Simulation summary

amorphous In-Ga-Zn oxide (In:Ga:Zn = 2:1:1), In atom (bonded to 5 O at 2.07 to 2.40 Å), defect-free, quenched sample 4; LAK on r2SCAN geometries (remark: such values missed their lab check, which had only other elements; a learned potential made the glass; the sign means little, as η is near 1); ¹¹⁵In quadrupolar coupling constant C_Q: 338 MHz